Simulation summary

Crystal, Symmetry, System, Method, Result
HoPdBi(110) surface, No. 216, 4.7 Å film, DFT-r2SCAN, electronic density of states near the Fermi level (within about 0.2 eV) 1.243 states/eV per atom; spin polarization around the Fermi energy -65.28 %; highest spin magnetic moment among all atomic sites 3.727 μ_B
SrAg2GaGe, I4mm, "(100) surface, 4.5 Å film", DFT-PBEsol, electronic density of states near the Fermi level (within about 0.2 eV) 0.486 states/eV per atom